[RPBE] Cu substituting for Al at the (112)[1-10] symmetric tilt grain boundary in θ-CuAl2, 1.21 solute atoms per nm² (remark: not checked against measurements; may include another fault beside the boundary; a lower structure may exist): segregation energy relative to the equivalent site in bulk CuAl2 (negative if bound), most stable site = -0.66 eV